Calculated properties

- hexagonal ordered Hf0.5Ti0.5Pd2Al [P-6m2], (11-20) face, slab thickness = 4.2 Å: hybrid DFT (HSE06) electronic density of states near the Fermi level (within about 0.2 eV) 0.627 states/eV per atom
- orthorhombic Fe2Pt3 [Fdd2]: hybrid DFT (HSE06) electronic density of states near the Fermi level (within about 0.2 eV) 0.345 states/eV per atom, DOS spin polarization near EF -28.64 %, maximum spin magnetic moment on a single atom 3.574 Bohr magnetons
- orthorhombic CoNiSi [Pnma], (0 0 1) face, slab thickness = 7.0 Å: DFT (PBEsol) electronic density of states near the Fermi level (within about 0.2 eV) 0.840 states/eV per atom
- cubic Mg3Gd [Fm-3m], (1 1 0) face, slab thickness = 5.1 Å: optB86b-vdW+U+SOC (remark: not the ground state) electronic density of states near the Fermi level (within about 0.2 eV) 0.891 states/eV per atom, maximum spin magnetic moment on a single atom 6.975 Bohr magnetons, maximum on-site orbital magnetic moment (absolute value) 0.020 Bohr magnetons